formula & case & theory & remark & result \\
\hline
isolated HfO2(011) slab of 5 cation layers cleaved from the bulk polar orthorhombic Pmn21 phase & indexed on a 3.4 × 5.1 × 3.8 Å cell, with 2 × (O replaced by 2 F) on each face per 43 Å² cell, faces named by its polarization as cut & LDA on r²SCAN+rVV10 geometries & not checked against measurements & bulk energy of the parent phase with respect to monoclinic P21/c bulk 101.0 meV per cation \\
a free-standing (111) film of 10 cation layers cut from polar orthorhombic (Pca21) Hf0.5Zr0.5O2 & polar axis c, Hf and Zr in alternate planes, bare & r²SCAN on r²SCAN+rVV10 geometries & not checked against measurements & bulk energy of the parent phase with respect to monoclinic P21/c bulk 54.6 meV per cation; difference in vacuum energy level, positively poled face minus negatively poled face -3.96 eV \\